Calculated properties

BaCa2Ti2H14 (No. 139), v(H) (q = 0) center (4-fold site), calculated in a cell of 38 atoms; r2SCAN+rVV10; net spin moment of the cell: 1 μB; largest spin moment on one atom: 0.247 μB
MnBiS2Br (No. 12), v(Mn) (q = 0) center (next to 4 Br and 2 S), calculated in a cell of 30 atoms; PBEsol (remark: not the ground state); net spin moment of the cell: 23 μB; largest spin moment on one atom: 4.177 μB
wolframite-type scandium orthotantalate, Ga(Ta) center, substituted fraction x = 1/4; r²SCAN; net spin moment of the cell: 2 μB; largest spin moment on one atom: 0.751 μB
CsNa2SbSe4 (I-42m), neutral Cs vacancy, 32-atom cell; LDA (remark: doubtful); net spin moment of the cell: 0.461 μB; largest spin moment on one atom: 0.037 μB
trirutile Ta2VO6, S(O) center (site 2 of 2), substituted fraction x = 1/24; PBEsol (remark: not the ground state; doubtful: the moment doesn't fit the electron count, so bands are partly filled on this k-mesh); net spin moment of the cell: 11.5 μB; largest spin moment on one atom: 1.955 μB
Hg2NiTeO6 (No. 148), Te(Hg) (q = 0) center, calculated in a cell of 40 atoms; BEEF-vdW (remark: not the ground state); net spin moment of the cell: 7.999 μB; largest spin moment on one atom: 1.581 μB
Ba3NiO4 (No. 167), Cl(O) center (next to 6 Ba), substituted fraction x = 1/16; PBEsol; net spin moment of the cell: 7 μB; largest spin moment on one atom: 1.168 μB
MnCuGa (No. 194); PBEsol; net spin moment of the cell: 34.15 μB; largest spin moment on one atom: 2.925 μB
B-type yttrium sesquioxide, Ta(Y) center (site 2 of 3), substituted fraction x = 1/18; r²SCAN; net spin moment of the cell: 2 μB; largest spin moment on one atom: 0.783 μB
VFe4Al3 (No. 123), Sn(Al) center (site 2 of 2), substituted fraction x = 1/12; r²SCAN (remark: doubtful); net spin moment of the cell: 6.383 μB
CaZrTeO6 (P312), H substituting for O, 1 in 18; PBEsol; net spin moment of the cell: 0.961 μB; largest spin moment on one atom: 0.130 μB
GaAlS2Se (Cm), neutral Al vacancy, 30-atom cell; r2SCAN+D3(BJ)-ATM (remark: doubtful); net spin moment of the cell: 0.992 μB
Na2FeSe2 (No. 72), v(Na) (q = 0) center, calculated in a cell of 30 atoms; r²SCAN (remark: not the ground state); net spin moment of the cell: 25 μB; largest spin moment on one atom: 3.574 μB
Mg2CdZnO4 (No. 115), v(Zn) (q = 0) center, calculated in a cell of 32 atoms; PBEsol+D3(BJ); net spin moment of the cell: 2 μB; largest spin moment on one atom: 0.447 μB
Ag6TaNbTe8 (No. 115), Mn(Ag) center (site 1 of 3), substituted fraction x = 1/12; PBEsol; net spin moment of the cell: 4 μB; largest spin moment on one atom: 3.493 μB
Fr2LuAgBr6 (No. 139), S(Br) center, substituted fraction x = 1/18; SCAN+rVV10; net spin moment of the cell: 1 μB; largest spin moment on one atom: 0.463 μB
Cs2RuCl2Br4 (No. 139), Cl(Br) (q = 0) center, calculated in a cell of 36 atoms; MS1; net spin moment of the cell: 7.999 μB; largest spin moment on one atom: 1.567 μB
beta-Ga2O3 (C2/m), Ta substituting for Ga (4-fold site), 1 in 16; SCAN+rVV10 (remark: doubtful: the moment doesn't fit the electron count, so bands are partly filled on this k-mesh); net spin moment of the cell: 0.889 μB; largest spin moment on one atom: 0.657 μB
silicon(IV) oxide (No. 122), Pt(Si) center, substituted fraction x = 1/16; LDA; net spin moment of the cell: 2 μB; largest spin moment on one atom: 0.930 μB
Ca2VN3 (No. 36), Va(N) (q = 0) center (5-fold site), calculated in a cell of 36 atoms; PBEsol; net spin moment of the cell: 1 μB; largest spin moment on one atom: 0.288 μB
cubic double perovskite strontium aluminum niobate, Pd(Nb) center, substituted fraction x = 1/4; r²SCAN (remark: doubtful); net spin moment of the cell: 0.995 μB
In8TeS2Se5 (No. 156), P(S) center (site 1 of 2), substituted fraction x = 1/6; rVV10 (remark: doubtful); net spin moment of the cell: 0.125 μB; largest spin moment on one atom: 0.040 μB
VSnSe4, S substituting for Se (next to 2 Sn and 1 V) in a sheet, 12.5% S; HSE06; net spin moment of the cell: 2.005 μB; largest spin moment on one atom: 1.498 μB
RbKAg2Te2 (No. 164), Co(Ag) center, substituted fraction x = 1/8; PBEsol; net spin moment of the cell: 2 μB; largest spin moment on one atom: 1.705 μB
GeNO2 (No. 6), v(N) (q = 0) center (site 1 of 2), calculated in a cell of 32 atoms; rVV10; net spin moment of the cell: 3 μB; largest spin moment on one atom: 2.751 μB
Ca2CoPt3Si4 (No. 115), v(Si) (q = 0) center (site 2 of 3), calculated in a cell of 30 atoms; PBEsol (remark: doubtful); net spin moment of the cell: 1.414 μB
Sr2ZnS3 (No. 62), P(S) center (site 2 of 3), substituted fraction x = 1/24; PBEsol; net spin moment of the cell: 1 μB; largest spin moment on one atom: 0.355 μB
2H-barium nickel trioxide (No. 194), Mn(Ni) center, substituted fraction x = 1/12; r²SCAN; net spin moment of the cell: 3 μB; largest spin moment on one atom: 2.559 μB
CsRbCdHgSb2 (No. 156), Ga(Hg) center, substituted fraction x = 1/4; r2SCAN+D3(BJ)-ATM (remark: doubtful: the moment doesn't fit the electron count, so bands are partly filled on this k-mesh); net spin moment of the cell: 0.778 μB; largest spin moment on one atom: 0.144 μB
GaAl4B3N8 (No. 8), N(i) (q = 0) center, calculated in a cell of 48 atoms; HLE17; net spin moment of the cell: 0.999 μB; largest spin moment on one atom: 0.330 μB
cupric sulfate (No. 62), v(Cu) (q = 0) center, calculated in a cell of 48 atoms; r2SCAN+D3(BJ)-ATM (remark: not the ground state); net spin moment of the cell: 9 μB; largest spin moment on one atom: 0.879 μB
BaOsTeO6 (P312), neutral Li interstitial, 27-atom cell; AM05; net spin moment of the cell: 5 μB; largest spin moment on one atom: 0.820 μB